With r²SCAN, we obtain for monoclinic Ni$_4$Hg$_3$Si$_3$ (Pm, no. 6) a density of states within about 0.2 eV of the Fermi energy of 0.272 states/eV per atom.
With GGA-PBEsol, we obtain for trigonal NbMoCSi (P3m1, no. 156) (in the WMoCSi lattice) a density of states within about 0.2 eV of the Fermi energy of 0.708 states/eV per atom, an average v$_F$ of 2.714 10⁵ m/s, a ħω_p (directional average) of 3.730 eV, a ħω_p,ab of 3.642 eV, a Drude ħω_p (c-axis component) of 3.901 eV and a mean ρ$_0$ × λ over crystal directions of 10.76 10⁻¹⁶ Ω m².
Calculations on orthorhombic GeMoCSn (Pmm2, no. 25) with GGA-PBE yield a density of states within about 0.2 eV of the Fermi energy of 0.499 states/eV per atom and an average v$_F$ of 4.747 10⁵ m/s.
Calculations on orthorhombic AgCu$_3$Ni$_2$Sn$_2$ (Amm2, no. 38) (16 GPa) with GGA-PBE yield a density of states within about 0.2 eV of the Fermi energy of 0.400 states/eV per atom.
Calculations on rhombohedral LiOsO$_3$ (R-3c, no. 167) with r2SCAN+D3(BJ) yield a density of states within about 0.2 eV of the Fermi energy of 0.520 states/eV per atom.
Calculations on tetragonal ordered CdS$_{0.5}$Se$_{0.5}$ (P4/mmm, no. 123) with GGA-PBE (remark: doubtful) yield a density of states within about 0.2 eV of the Fermi energy of 0.103 states/eV per atom.
Calculations on Ge2SbGaTe5 (P3m1) (+3% biaxial strain in the (0001) plane, other dimensions held) with rev-vdW-DF2 (remark: doubtful) yield a density of states within about 0.2 eV of the Fermi energy of 0.280 states/eV per atom.
With GGA-PBE, we obtain for rhombohedral Mo$_3$C$_2$P (R32, no. 155) ((0001)-plane biaxial strain: +2%) a density of states within about 0.2 eV of the Fermi energy of 0.283 states/eV per atom, an energy relative to the unstrained structure of 13.63 meV per atom and a mean in-plane normal stress in the tension-positive convention of 9.551 GPa.
Calculations on hexagonal La$_2$Ni$_2$I (P-6m2, no. 187) ((11-20)-plane biaxial strain: -0.75%) with GGA-PBE yield a density of states within about 0.2 eV of the Fermi energy of 0.971 states/eV per atom, an energy relative to the unstrained structure of 0.638 meV per atom and a mean in-plane normal stress in the tension-positive convention of -0.524 GPa.
Calculations on tetragonal HgZn$_2$PAs (P4mm, no. 99) with GGA-PBE yield a density of states within about 0.2 eV of the Fermi energy of 0.431 states/eV per atom.
Calculations on tetragonal HfTa$_2$Nb$_2$N$_5$ (I4mm, no. 107) ((001)-plane biaxial strain: -1.6%) with revTPSS (remark: doubtful) yield a density of states within about 0.2 eV of the Fermi energy of 0.323 states/eV per atom.
With PW91, we obtain for Heusler MnNi2Sb (Fm-3m) a density of states within about 0.2 eV of the Fermi energy of 0.578 states/eV per atom, an average v$_F$ of 4.223 10⁵ m/s, a spin polarization P close to the Fermi level of -11.36 % and a maximum atom-resolved spin moment of 3.638 μB.
With RPBE, we obtain for hexagonal LiAg$_2$ (P-62m, no. 189) (-3.6% [1-100] uniaxial strain) (remark: doubtful: the k-mesh, or the interpolation on it, may be too coarse) a density of states within about 0.2 eV of the Fermi energy of 0.257 states/eV per atom.
With rev-vdW-DF2, we obtain for cubic ZrS$_2$ (Fm-3m, no. 225) (remark: doubtful) a density of states within about 0.2 eV of the Fermi energy of 0.147 states/eV per atom.
Calculations on Nb$_2$InC MAX phase ((11-20)-plane biaxial strain: +0.75%) with revTPSS yield a density of states within about 0.2 eV of the Fermi energy of 0.447 states/eV per atom.
With GGA-PBE, we obtain for CsTiBr3 (P63/mmc) (+3% uniaxial strain along [1-100], other dimensions held) a density of states within about 0.2 eV of the Fermi energy of 0.751 states/eV per atom, a spin polarization P close to the Fermi level of 82.42 %, a maximum atom-resolved spin moment of 1.155 μB, an energy relative to the unstrained structure of 1.311 meV per atom and a σ (uniaxial, tension positive) of 0.510 GPa.
With PBE+D3(BJ), we obtain for orthorhombic Sn$_2$GeC (Pmm2, no. 25) (remark: doubtful) a density of states within about 0.2 eV of the Fermi energy of 0.332 states/eV per atom and an average v$_F$ of 6.858 10⁵ m/s.
Calculations on orthorhombic ordered TiSi$_{0.5}$Ge$_{0.5}$ (Pmmm, no. 47) (applied [010]–[001] shear of +3%) with GGA-PBEsol yield a density of states within about 0.2 eV of the Fermi energy of 0.559 states/eV per atom, an energy relative to the unstrained structure of -1.217 meV per atom and a τ of -0.675 GPa.
Calculations on cubic FePtMn$_2$ (F-43m, no. 216) with WC yield a density of states within about 0.2 eV of the Fermi energy of 1.079 states/eV per atom, an average v$_F$ of 1.831 10⁵ m/s, a spin polarization P close to the Fermi level of 42.14 % and a maximum atom-resolved spin moment of 2.946 μB.
Calculations on Ba2TiNbO6 (P4/mmm) with GGA-PBE yield a density of states within about 0.2 eV of the Fermi energy of 0.222 states/eV per atom.
Calculations on YAgGe (P-62m) with r²SCAN (remark: doubtful: the k-mesh, or the interpolation on it, may be too coarse) yield a density of states within about 0.2 eV of the Fermi energy of 0.100 states/eV per atom.
With GGA-PBE, we obtain for rock-salt HfN a density of states within about 0.2 eV of the Fermi energy of 0.313 states/eV per atom and an average v$_F$ of 10.64 10⁵ m/s.
With rev-vdW-DF2, we obtain for monoclinic TaPtS$_4$ (P2/m, no. 10) a density of states within about 0.2 eV of the Fermi energy of 0.554 states/eV per atom.
With GGA-PBE, we obtain for rhombohedral PtNi$_3$Pb$_4$ (R3m, no. 160) a density of states within about 0.2 eV of the Fermi energy of 0.534 states/eV per atom.